* LaAlSn (P-6m2): r²SCAN interband ε2 (0.5 eV) 87, interband ε2 (0.75 eV) 49, interband ε2 (1 eV) 35, interband ε2 (1.25 eV) 32, interband ε2 (1.5 eV) 32, interband ε2 (2 eV) 13
* Sr3Pd4Sb4 (Pmmm): r²SCAN+rVV10 interband ε2 (0.5 eV) 34, interband ε2 (0.75 eV) 20, interband ε2 (1 eV) 16, interband ε2 (1.25 eV) 13, interband ε2 (1.5 eV) 12, interband ε2 (2 eV) 10
* AgSn2Bi (P4/mmm): r²SCAN+rVV10 interband ε2 (0.5 eV) 141, interband ε2 (0.75 eV) 60, interband ε2 (1 eV) 54, interband ε2 (1.25 eV) 43, interband ε2 (1.5 eV) 27, interband ε2 (2 eV) 23
* Chevrel phase InMo6S8: r²SCAN interband ε2 (3 eV) 14, interband ε2 (5 eV) 10
* lanthanum rhodium arsenide La4Rh7As6 (Im-3m, cubic): r²SCAN interband ε2 (3 eV) 13, interband ε2 (5 eV) 11
* ZrPtAg (I4mm): r²SCAN interband ε2 (3 eV) 8.9, interband ε2 (5 eV) 15
* Zn9GaAl2 (P4/mmm): r²SCAN interband ε2 (0.5 eV) 124, interband ε2 (0.75 eV) 33, interband ε2 (1 eV) 14, interband ε2 (1.25 eV) 7.8, interband ε2 (1.5 eV) 5.0, interband ε2 (2 eV) 5.9
* Y3Ga8Al3 (Immm): r²SCAN interband ε2 (0.5 eV) 110, interband ε2 (0.75 eV) 77, interband ε2 (1 eV) 63, interband ε2 (1.25 eV) 50, interband ε2 (1.5 eV) 41, interband ε2 (2 eV) 30